Relaxed structures from a DFT study of interstitial H near the interface of SiO2 on GaN(1-100)

They can include metastable forms and reference structures, such as a clean host or a free molecule. Learned potentials proposed many of the starting structures, and made any amorphous part.

A periodic cell (Ga80H5N80O70Si35, charge +1), relaxed in r2SCAN:
270
Lattice="12.7344 0 0 0 10.3688 0 -0.7418 0.9081 25.2844" pbc="T T T"
N 10.892 4.714 0.401
Ga 10.903 2.742 0.572
N 4.579 4.853 0.616
Ga 10.932 7.951 0.635
Ga 1.395 8.061 0.593
N 10.852 9.902 0.637
N 1.466 10.047 0.588
Ga 1.407 2.809 0.664
N 7.715 4.624 0.686
N 1.398 4.765 0.653
Ga 7.742 8.03 0.683
Ga 4.601 2.897 0.782
Ga 4.557 8.076 0.793
N 4.628 10.027 0.818
Ga 7.735 2.713 0.928
N 7.702 9.998 0.896
Ga 12.473 5.445 1.429
Ga 12.518 0.251 1.465
Ga 9.337 5.375 1.528
N 12.513 2.2 1.556
Ga 6.175 5.439 1.637
Ga 2.978 5.503 1.56
N 9.346 7.323 1.62
N 12.551 7.395 1.584
Ga 9.349 0.225 1.711
Ga 2.993 0.294 1.666
N 2.986 2.245 1.666
N 9.408 2.169 1.716
N 2.921 7.442 1.672
N 6.163 7.382 1.68
Ga 6.153 0.281 1.826
N 6.115 2.22 1.823
N 12.481 4.798 3.317
Ga 12.488 2.844 3.382
N 2.993 4.823 3.406
N 9.346 4.787 3.409
Ga 12.522 8.028 3.412
N 12.534 9.995 3.366
Ga 9.368 2.833 3.507
Ga 2.992 2.875 3.474
N 6.155 4.815 3.485
Ga 2.949 8.048 3.493
Ga 6.164 8.012 3.512
Ga 9.347 7.983 3.453
N 9.354 9.939 3.519
N 2.959 10.007 3.493
Ga 6.156 2.865 3.594
N 6.148 9.96 3.604
Ga 1.349 5.375 4.242
Ga 1.351 0.357 4.284
Ga 10.935 5.436 4.332
Ga 7.771 0.238 4.446
Ga 10.96 0.235 4.371
Ga 4.543 0.261 4.449
N 4.54 2.212 4.45
N 7.777 2.197 4.444
N 10.962 2.189 4.402
N 1.357 2.295 4.359
Ga 7.769 5.432 4.383
Ga 4.558 5.461 4.387
N 1.356 7.355 4.38
N 4.537 7.406 4.424
N 7.764 7.376 4.418
N 10.961 7.385 4.387
H 1.381 9.245 6.092
Ga 10.918 2.832 6.225
Ga 1.362 2.877 6.215
N 4.588 4.794 6.223
N 7.761 4.791 6.227
N 10.908 4.783 6.183
N 1.362 4.895 6.193
Ga 10.947 8.021 6.226
N 10.957 9.975 6.222
N 1.369 10.25 6.188
Ga 4.577 2.846 6.263
Ga 7.767 2.837 6.269
Ga 1.37 7.322 6.262
Ga 4.553 8.031 6.261
Ga 7.758 8.018 6.255
N 4.539 9.982 6.273
N 7.759 9.967 6.27
Ga 2.996 0.31 7.191
Ga 12.48 0.301 7.185
N 6.167 2.196 7.167
N 9.354 2.193 7.185
N 12.514 2.249 7.16
N 2.955 2.257 7.151
Ga 3.036 5.356 7.19
Ga 6.181 5.438 7.157
Ga 9.34 5.431 7.159
Ga 12.432 5.351 7.2
N 2.989 7.34 7.225
N 12.494 7.334 7.229
N 6.146 7.388 7.168
N 9.366 7.382 7.157
Ga 6.159 10.61 7.167
Ga 9.355 10.607 7.163
Ga -0.23 2.832 9.014
Ga 2.963 2.835 9.001
Ga 6.167 2.842 9
Ga 9.341 2.835 9.029
N -0.228 4.782 9.026
N 2.958 4.786 9.008
N 6.168 4.797 8.993
N 9.353 4.787 8.998
Ga 6.144 8.019 9.015
Ga 9.368 8.018 8.995
N -0.207 9.971 8.984
N 2.954 9.977 8.985
N 6.145 9.967 8.986
N 9.352 9.972 8.991
Ga -0.181 8.023 9.077
Ga 2.953 8.032 9.077
N 1.368 2.172 9.87
N 4.569 2.181 9.873
Ga 4.57 5.446 9.903
Ga 7.767 5.406 9.948
Ga 1.367 5.46 9.932
N 7.764 7.358 9.864
Ga 4.557 10.591 9.924
Ga 7.737 10.626 9.885
Ga 10.937 10.606 9.927
N 7.74 2.213 9.956
N 10.927 2.195 9.952
Ga 10.915 5.416 9.978
N 4.548 7.395 9.985
N 10.952 7.37 9.957
Ga 1.377 10.58 9.95
N 1.398 7.404 10.081
Ga 4.553 2.843 11.679
Ga 1.374 2.867 11.656
N 1.358 4.831 11.73
N 4.562 4.801 11.694
Ga 7.773 8.032 11.655
N 4.528 9.956 11.736
N 7.721 9.977 11.679
N 10.947 9.95 11.734
Ga 7.711 2.832 11.826
Ga 10.936 2.846 11.797
N 7.784 4.774 11.802
N 10.902 4.793 11.816
Ga 10.956 8.002 11.79
N 1.383 9.929 11.765
Ga 4.573 8.023 11.864
Ga 1.412 8.012 12.044
N 2.949 2.223 12.527
N -0.166 2.144 12.62
N 6.249 7.331 12.616
Ga 9.322 10.581 12.608
N 6.089 2.136 12.726
N 9.333 2.145 12.655
Ga 2.982 5.411 12.673
Ga 6.148 5.376 12.672
N 9.319 7.418 12.658
Ga -0.205 10.545 12.709
Ga 6.134 10.544 12.678
Ga 2.958 10.613 12.733
Ga -0.218 5.365 12.771
Ga 9.337 5.437 12.827
N -0.245 7.318 12.917
N 3.096 7.366 13.117
H 9.359 2.419 13.64
Si 2.892 2.856 14.177
O 2.879 4.443 14.169
O 5.991 4.402 14.195
O 6.091 9.533 14.197
O 9.159 9.771 14.201
H 2.878 10.267 14.205
Si 0.031 2.752 14.26
Si 5.758 2.829 14.339
O -0.191 4.335 14.267
Si 6.371 7.961 14.268
Si 9.216 8.175 14.271
O -0.222 9.609 14.278
Si 12.152 8.07 14.531
O 9.464 5.021 14.592
O 1.505 2.287 14.787
O 4.272 2.344 14.826
O 5.208 7.067 14.949
Si 3.631 7.477 14.91
O 7.828 7.591 14.899
O 10.605 7.747 14.95
O 11.64 1.913 15.056
O 6.678 2.132 15.43
O 3.69 8.916 15.693
O 0.17 7.371 15.765
O 2.85 6.441 15.864
Si 9.357 4.702 16.169
O 7.897 4.121 16.511
Si 11.366 2.284 16.606
O 10.383 3.534 16.608
Si 7.276 2.682 16.825
O 8.258 1.46 17.131
O 9.608 5.878 17.243
O 0.04 2.714 17.255
Si 3.899 9.171 17.302
O 10.784 1.024 17.426
Si 0.099 7.589 17.387
Si 2.787 6.416 17.501
O 0.403 9.169 17.566
O 2.797 10.304 17.665
O 1.244 6.59 17.954
O 3.631 7.715 17.979
O 5.293 9.636 18.008
O 6.299 2.928 18.069
Si 9.361 1.066 18.202
O 3.425 5.098 18.177
O 11.476 7.299 18.19
Si 1.433 9.995 18.485
Si 10.116 6.539 18.623
Si 0.427 2.509 18.811
O 9.03 10.015 18.813
O 0.805 0.97 19.076
O 1.636 3.473 19.128
O 8.934 7.503 19.149
O 9.395 2.233 19.328
Si 3.106 4.01 19.348
O 4.144 2.784 19.367
Si 5.731 2.548 19.522
Si 5.631 9.843 19.611
O 11.932 2.942 19.744
O 1.817 9.006 19.679
O 6.045 1.013 19.868
O 10.439 5.592 19.923
Si 8.55 8.892 19.852
O 6.936 8.972 20.059
Si 10.585 2.391 20.42
O 4.306 9.544 20.52
O 6.368 3.432 20.732
O 3.156 4.641 20.826
Si 2.906 8.761 20.824
O 3.279 7.209 20.878
O 10.89 0.906 20.953
O 8.164 5.333 21.151
O 5.482 5.851 21.217
O 9.42 9.088 21.226
Si 9.764 5.075 21.311
O 10.083 3.493 21.485
Si 6.684 4.8 21.527
Si 3.88 5.885 21.512
O 12.059 8.978 21.773
Si 10.714 9.905 21.787
O 2.069 9.132 22.149
O 10.349 5.767 22.696
Si 0.586 9.283 22.78
O 3.485 5.812 23.096
O 0.322 10.874 23.102
O 6.689 4.692 23.157
O 10.539 10.421 23.308
O 2.636 0.901 23.836
O 8.218 11.051 23.815
O 8.27 6.624 23.935
O 5.436 11.082 23.879
Si 9.876 6.477 24.079
O 5.634 6.847 24.127
Si 1.1 1.299 24.238
Si 6.898 5.87 24.233
O 0.547 8.43 24.154
Si 9.752 1.044 24.268
Si 4.042 6.643 24.349
O 10.102 2.608 24.352
O 0.79 2.863 24.351
O 10.45 7.931 24.364
Si 6.869 1.183 24.532
Si 4.039 1.316 24.484
O 4.086 2.911 24.529
O 3.469 8.119 24.518
H 7.054 8.743 24.461
O 6.965 2.756 24.653
H 0.69 6.009 24.969

A periodic cell (Ga80H5N80O70Si35, charge +1), relaxed in r2SCAN:
270
Lattice="12.7344 0 0 0 10.3688 0 -0.7418 0.9081 25.2844" pbc="T T T"
N 10.898 4.71 0.4
Ga 10.91 2.738 0.575
N 1.408 4.756 0.644
N 4.578 4.848 0.618
Ga 10.938 7.947 0.631
Ga 1.403 8.051 0.593
N 10.857 9.898 0.636
N 1.472 10.039 0.59
Ga 1.415 2.802 0.662
N 7.712 4.617 0.68
Ga 7.74 8.026 0.678
Ga 4.599 2.892 0.786
Ga 4.555 8.07 0.796
N 4.627 10.022 0.821
Ga 7.733 2.707 0.925
N 7.701 9.992 0.894
Ga 12.493 5.438 1.425
Ga 12.529 0.244 1.466
Ga 9.333 5.376 1.505
N 12.52 2.193 1.556
Ga 6.173 5.434 1.635
Ga 2.976 5.488 1.579
N 9.348 7.323 1.618
N 12.553 7.388 1.58
Ga 9.349 0.216 1.7
Ga 2.991 0.291 1.68
N 2.987 2.241 1.673
N 9.409 2.159 1.711
N 2.924 7.429 1.671
N 6.167 7.378 1.679
Ga 6.152 0.276 1.827
N 6.117 2.214 1.824
N 12.535 4.788 3.314
Ga 12.537 2.833 3.384
N 2.977 4.819 3.425
N 9.328 4.777 3.388
Ga 9.346 7.985 3.449
Ga 12.546 8.022 3.408
N 12.527 9.987 3.368
Ga 9.355 2.832 3.495
Ga 2.976 2.862 3.489
N 6.155 4.811 3.485
Ga 2.95 8.034 3.494
Ga 6.159 8.009 3.512
N 9.363 9.943 3.521
N 2.969 9.99 3.495
Ga 6.148 2.862 3.594
N 6.155 9.957 3.606
Ga 10.951 5.356 4.241
Ga 10.968 0.305 4.309
Ga 1.366 5.442 4.324
N 10.962 7.331 4.343
Ga 7.772 0.237 4.446
Ga 1.36 0.258 4.363
N 1.363 2.211 4.372
N 7.776 2.194 4.443
N 10.967 2.252 4.397
Ga 7.763 5.438 4.376
Ga 4.551 5.451 4.393
N 1.355 7.393 4.412
N 4.545 7.396 4.423
N 7.772 7.382 4.419
Ga 4.544 0.257 4.451
N 4.541 2.211 4.455
Ga 1.389 2.839 6.205
Ga 10.944 2.87 6.234
N 1.396 4.788 6.176
N 4.562 4.803 6.234
N 7.738 4.789 6.218
N 10.943 4.89 6.197
Ga 10.969 7.31 6.227
Ga 1.379 8.03 6.244
H 10.893 9.234 6.232
N 1.362 9.986 6.215
N 10.944 10.242 6.219
Ga 4.554 2.848 6.271
Ga 7.743 2.842 6.26
Ga 4.55 8.026 6.263
Ga 7.756 8.025 6.252
N 4.547 9.974 6.269
N 7.766 9.978 6.278
N 2.955 2.196 7.149
Ga 2.97 5.444 7.143
Ga -0.155 0.307 7.191
Ga 9.306 0.326 7.195
N 6.16 2.199 7.168
N -0.206 2.254 7.162
N 9.35 2.267 7.191
Ga -0.128 5.348 7.2
Ga 6.152 5.441 7.157
Ga 9.28 5.354 7.205
N -0.16 7.333 7.224
N 9.34 7.337 7.176
N 2.954 7.396 7.201
N 6.154 7.391 7.168
Ga 2.958 10.612 7.168
Ga 6.142 10.612 7.168
Ga -0.22 2.836 9.017
Ga 2.961 2.84 8.976
Ga 6.164 2.846 9.001
N -0.214 4.786 9.027
N 2.954 4.8 8.972
N 6.172 4.801 8.993
N 9.349 4.785 9.033
Ga 6.142 8.023 9.015
Ga 9.375 8.029 9.002
N -0.204 9.973 8.987
N 2.956 9.973 8.994
N 6.144 9.971 8.987
N 9.353 9.986 8.986
Ga 9.339 2.842 9.059
Ga -0.178 8.024 9.075
Ga 2.959 8.029 9.066
N 1.374 2.175 9.872
N 4.565 2.19 9.87
Ga 4.558 5.443 9.888
Ga 1.384 5.462 9.936
N 7.769 7.369 9.863
Ga 4.55 10.598 9.92
Ga 7.729 10.627 9.894
Ga 10.946 10.612 9.925
N 7.737 2.213 9.963
N 10.933 2.2 9.955
Ga 7.756 5.417 9.964
Ga 10.931 5.422 9.976
N 4.551 7.393 9.984
N 10.954 7.376 9.954
Ga 1.387 10.58 9.956
N 1.4 7.406 10.084
Ga 4.551 2.847 11.675
Ga 1.38 2.869 11.656
N 1.364 4.832 11.734
N 4.56 4.804 11.686
Ga 7.773 8.037 11.659
N 4.53 9.959 11.735
N 7.723 9.981 11.684
N 10.948 9.954 11.732
Ga 7.709 2.836 11.834
Ga 10.942 2.851 11.803
N 7.783 4.778 11.81
N 10.908 4.799 11.815
Ga 10.959 8.006 11.792
N 1.384 9.932 11.771
Ga 4.573 8.025 11.859
Ga 1.415 8.014 12.041
N 2.952 2.224 12.531
N -0.163 2.147 12.623
N 6.25 7.335 12.616
Ga 9.325 10.586 12.611
N 6.087 2.14 12.725
N 9.336 2.15 12.656
Ga 2.986 5.413 12.675
Ga 6.142 5.38 12.671
N 9.321 7.421 12.658
Ga -0.203 10.549 12.71
Ga 6.132 10.547 12.68
Ga 2.962 10.615 12.736
Ga -0.212 5.37 12.772
Ga 9.34 5.441 12.828
N -0.243 7.322 12.918
N 3.098 7.369 13.117
H 9.362 2.424 13.642
Si 2.896 2.858 14.18
O 2.887 4.446 14.171
O 5.987 4.406 14.194
O 6.094 9.536 14.199
O 9.163 9.773 14.202
H 2.883 10.271 14.209
Si 0.035 2.757 14.262
Si 5.758 2.833 14.338
O -0.189 4.339 14.268
Si 6.371 7.964 14.269
Si 9.218 8.178 14.272
O -0.229 9.614 14.28
Si 12.151 8.074 14.532
O 9.463 5.018 14.592
O 1.508 2.291 14.791
O 4.276 2.344 14.831
Si 3.631 7.48 14.91
O 7.829 7.593 14.899
O 5.209 7.07 14.95
O 10.605 7.746 14.951
O 11.642 1.919 15.058
O 6.69 2.136 15.419
O 3.692 8.92 15.693
O 0.171 7.379 15.768
O 2.849 6.447 15.865
Si 9.358 4.704 16.171
O 7.899 4.123 16.52
Si 11.368 2.289 16.608
O 10.386 3.539 16.612
Si 7.276 2.682 16.821
O 8.257 1.46 17.132
O 9.611 5.885 17.24
O 0.043 2.717 17.256
Si 3.9 9.174 17.302
O 10.785 1.029 17.427
Si 0.099 7.597 17.39
Si 2.786 6.421 17.501
O 0.401 9.178 17.57
O 2.798 10.307 17.664
O 1.244 6.598 17.956
O 3.632 7.719 17.98
O 5.294 9.638 18.008
O 6.287 2.921 18.055
Si 9.361 1.065 18.201
O 3.422 5.102 18.177
O 11.475 7.305 18.192
Si 1.435 10.002 18.486
Si 10.117 6.541 18.622
Si 0.427 2.516 18.813
O 9.034 10.011 18.808
O 0.813 0.979 19.079
O 1.627 3.49 19.137
O 8.933 7.5 19.151
O 9.389 2.228 19.331
Si 3.104 4.013 19.346
O 4.133 2.779 19.354
Si 5.721 2.548 19.512
Si 5.63 9.844 19.611
O 11.926 2.942 19.741
O 1.817 9.012 19.68
Si 8.551 8.892 19.85
O 6.039 1.016 19.868
O 10.439 5.589 19.919
O 6.938 8.977 20.059
Si 10.582 2.388 20.42
O 4.308 9.539 20.522
O 6.357 3.442 20.715
O 3.171 4.636 20.827
Si 2.907 8.759 20.823
O 3.273 7.205 20.87
O 10.894 0.905 20.952
O 8.163 5.332 21.147
O 5.485 5.864 21.217
O 9.421 9.089 21.224
Si 9.763 5.073 21.307
O 10.08 3.49 21.484
Si 6.681 4.804 21.518
Si 3.883 5.888 21.511
O 12.06 8.974 21.772
Si 10.716 9.902 21.785
O 2.07 9.124 22.149
O 10.351 5.765 22.691
Si 0.587 9.276 22.781
O 6.685 4.686 23.148
O 3.484 5.813 23.095
O 0.324 10.866 23.105
O 10.541 10.42 23.306
O 2.64 0.892 23.835
O 8.221 11.048 23.815
O 8.271 6.61 23.935
O 5.436 11.077 23.88
Si 9.879 6.471 24.075
O 5.633 6.841 24.127
Si 1.105 1.29 24.241
Si 6.894 5.861 24.227
O 0.546 8.42 24.153
Si 9.756 1.041 24.267
O 0.795 2.853 24.35
O 10.103 2.605 24.352
Si 4.04 6.64 24.351
O 10.445 7.928 24.359
Si 6.869 1.179 24.529
Si 4.039 1.31 24.488
O 4.086 2.905 24.534
O 3.474 8.118 24.516
H 7.062 8.734 24.457
O 6.966 2.752 24.649
H 0.709 6.002 24.962

A periodic cell (Ga80H5N80O70Si35, charge +1), relaxed in r2SCAN:
270
Lattice="12.7344 0 0 0 10.3688 0 -0.7418 0.9081 25.2844" pbc="T T T"
N 10.887 4.714 0.405
Ga 10.894 2.744 0.574
N 4.568 4.851 0.625
Ga 10.923 7.945 0.633
Ga 1.386 8.054 0.593
N 10.837 9.898 0.629
N 1.457 10.044 0.591
Ga 1.4 2.808 0.668
N 7.707 4.622 0.692
N 1.392 4.761 0.658
Ga 7.731 8.026 0.684
Ga 4.591 2.896 0.791
Ga 4.547 8.07 0.796
N 4.618 10.024 0.824
Ga 7.725 2.711 0.934
N 7.69 9.995 0.898
Ga 12.498 0.252 1.443
Ga 12.472 5.439 1.445
Ga 9.331 5.373 1.531
N 12.505 2.2 1.558
Ga 6.166 5.438 1.643
Ga 2.964 5.495 1.579
N 9.336 7.321 1.619
N 12.541 7.388 1.579
Ga 9.338 0.222 1.709
Ga 2.985 0.293 1.67
N 2.976 2.243 1.677
N 9.4 2.166 1.718
N 2.912 7.436 1.671
N 6.154 7.382 1.684
Ga 6.144 0.279 1.83
N 6.106 2.217 1.83
N 12.495 4.806 3.335
N 12.491 9.978 3.336
Ga 12.485 2.856 3.386
N 2.969 4.828 3.428
N 9.342 4.784 3.412
Ga 12.517 8.007 3.409
Ga 9.362 2.833 3.509
Ga 2.974 2.88 3.485
N 6.147 4.816 3.491
Ga 2.932 8.029 3.491
Ga 6.152 8.01 3.518
Ga 9.339 7.977 3.453
N 9.339 9.936 3.518
N 2.942 10.002 3.506
Ga 6.148 2.868 3.6
N 6.136 9.961 3.611
Ga 1.285 0.339 4.218
Ga 1.344 5.427 4.322
Ga 10.936 5.428 4.337
Ga 7.763 0.239 4.447
Ga 10.943 0.236 4.36
N 1.344 2.247 4.362
N 7.771 2.196 4.445
N 10.958 2.188 4.401
Ga 7.764 5.431 4.386
Ga 4.545 5.46 4.396
N 1.342 7.384 4.411
N 4.528 7.408 4.428
N 7.755 7.376 4.419
N 10.949 7.378 4.384
Ga 4.539 0.275 4.454
N 4.53 2.221 4.458
H 2.331 9.682 5.645
Ga 10.94 2.832 6.224
Ga 1.373 2.852 6.21
N 1.364 4.804 6.189
N 4.563 4.811 6.237
N 7.763 4.792 6.23
N 10.936 4.784 6.193
Ga 10.943 8.002 6.226
N 1.47 9.931 6.151
N 10.983 9.962 6.208
Ga 7.772 2.839 6.268
Ga 4.57 2.864 6.271
Ga 1.335 7.889 6.271
Ga 4.548 8.021 6.274
Ga 7.757 8.013 6.255
N 4.532 9.985 6.283
N 7.768 9.966 6.271
N -0.195 2.182 7.144
Ga 2.961 5.427 7.148
Ga 12.487 0.26 7.186
N 2.957 2.232 7.16
N 6.167 2.201 7.165
N 9.367 2.192 7.178
Ga 6.171 5.436 7.157
Ga 9.355 5.422 7.155
Ga 12.505 5.406 7.155
N 2.948 7.386 7.211
N 6.146 7.388 7.171
N 9.363 7.376 7.155
N 12.507 7.365 7.22
Ga 6.168 10.614 7.168
Ga 9.368 10.607 7.158
Ga 3.039 0.323 7.288
Ga -0.213 2.834 8.993
Ga 6.175 2.845 9
Ga 9.351 2.834 9.024
Ga 2.969 2.862 8.999
N -0.216 4.785 8.992
N 2.959 4.807 8.981
N 6.175 4.797 8.992
N 9.359 4.784 8.995
Ga 6.149 8.019 9.017
Ga 9.375 8.013 8.992
N -0.175 9.96 8.975
N 2.97 9.97 9.036
N 6.153 9.97 8.987
N 9.369 9.97 8.984
Ga -0.177 8.006 9.076
Ga 2.96 8.019 9.078
N 1.377 2.177 9.867
N 4.574 2.188 9.872
N 10.944 2.194 9.938
Ga 4.569 5.446 9.89
Ga 7.775 5.405 9.943
Ga 1.372 5.456 9.922
N 7.771 7.359 9.863
Ga 4.578 10.598 9.949
Ga 7.751 10.625 9.882
Ga 10.953 10.606 9.917
N 7.751 2.211 9.952
Ga 10.931 5.408 9.96
N 4.556 7.395 9.989
N 10.957 7.364 9.956
Ga 1.388 10.586 9.97
N 1.402 7.401 10.087
Ga 4.561 2.847 11.679
Ga 1.381 2.869 11.654
N 1.364 4.83 11.724
N 4.566 4.803 11.686
Ga 7.781 8.031 11.655
N 10.962 9.947 11.723
N 7.731 9.977 11.676
Ga 7.721 2.832 11.823
Ga 10.949 2.845 11.786
N 7.792 4.774 11.798
N 10.912 4.791 11.804
Ga 10.964 7.997 11.787
N 1.39 9.929 11.776
N 4.542 9.957 11.752
Ga 4.581 8.022 11.866
Ga 1.419 8.009 12.043
N 2.956 2.224 12.526
N -0.159 2.142 12.618
N 9.346 2.142 12.645
N 6.258 7.332 12.617
Ga 9.335 10.578 12.6
N 6.098 2.138 12.725
Ga 2.988 5.412 12.667
Ga 6.154 5.377 12.664
N 9.328 7.415 12.655
Ga -0.199 10.544 12.713
Ga 6.15 10.545 12.688
Ga 2.967 10.614 12.742
Ga -0.211 5.364 12.764
Ga 9.347 5.434 12.819
N -0.238 7.316 12.916
N 3.103 7.367 13.117
H 9.376 2.417 13.63
Si 2.897 2.86 14.174
O 2.883 4.447 14.164
O 5.995 4.406 14.189
O 6.108 9.533 14.204
O 9.174 9.768 14.193
H 2.882 10.274 14.215
Si 0.036 2.753 14.257
Si 5.764 2.834 14.337
O -0.189 4.335 14.262
Si 6.381 7.959 14.271
Si 9.226 8.172 14.268
O -0.223 9.607 14.28
Si 12.157 8.066 14.531
O 9.468 5.017 14.586
O 1.51 2.29 14.785
O 4.278 2.349 14.823
Si 3.638 7.475 14.91
O 7.838 7.589 14.899
O 5.216 7.068 14.951
O 10.611 7.74 14.951
O 11.646 1.911 15.052
O 6.681 2.137 15.429
O 3.695 8.916 15.692
O 0.176 7.369 15.765
O 2.857 6.441 15.865
Si 9.361 4.701 16.164
O 7.9 4.125 16.511
Si 11.369 2.282 16.601
O 10.384 3.529 16.601
Si 7.28 2.685 16.824
O 8.264 1.463 17.125
O 9.618 5.876 17.239
O 0.042 2.713 17.253
Si 3.901 9.172 17.301
O 10.787 1.022 17.422
Si 0.103 7.588 17.387
Si 2.792 6.417 17.501
O 0.404 9.169 17.566
O 2.798 10.304 17.662
O 1.249 6.59 17.954
O 3.635 7.717 17.98
O 5.294 9.64 18.008
O 6.307 2.927 18.071
Si 9.364 1.066 18.197
O 3.43 5.1 18.179
O 11.48 7.297 18.192
Si 1.434 9.995 18.484
Si 10.119 6.538 18.621
Si 0.429 2.51 18.809
O 9.028 10.016 18.808
O 0.807 0.971 19.075
O 1.639 3.474 19.123
O 8.934 7.503 19.14
O 9.398 2.234 19.322
Si 3.109 4.011 19.347
O 4.146 2.785 19.364
Si 5.733 2.548 19.523
Si 5.63 9.843 19.611
O 11.935 2.944 19.743
O 1.818 9.006 19.678
Si 8.549 8.891 19.844
O 6.045 1.013 19.871
O 10.436 5.593 19.925
O 6.936 8.97 20.055
Si 10.586 2.392 20.416
O 4.307 9.541 20.52
O 6.366 3.432 20.734
O 3.155 4.64 20.827
Si 2.905 8.761 20.825
O 10.892 0.906 20.946
O 3.275 7.209 20.884
O 8.16 5.333 21.152
O 5.478 5.851 21.224
O 9.419 9.087 21.218
Si 9.76 5.075 21.312
O 10.082 3.492 21.482
Si 6.681 4.8 21.53
Si 3.876 5.884 21.517
O 12.056 8.979 21.772
Si 10.711 9.905 21.781
O 2.065 9.137 22.147
O 10.343 5.764 22.699
Si 0.582 9.283 22.78
O 3.478 5.807 23.101
O 0.312 10.873 23.105
O 6.688 4.689 23.16
O 10.526 10.426 23.3
O 2.627 0.897 23.84
O 8.203 11.053 23.811
O 8.263 6.621 23.942
O 5.423 11.081 23.883
Si 9.87 6.475 24.082
O 5.625 6.839 24.134
Si 1.092 1.297 24.242
Si 6.891 5.866 24.238
O 0.543 8.428 24.152
Si 9.738 1.044 24.262
O 10.09 2.607 24.353
O 0.782 2.86 24.355
Si 4.032 6.639 24.355
O 10.441 7.931 24.36
Si 6.856 1.182 24.534
Si 4.028 1.314 24.491
O 4.072 2.909 24.538
O 3.463 8.116 24.519
H 7.041 8.741 24.461
O 6.95 2.754 24.659
H 0.685 6.008 24.975
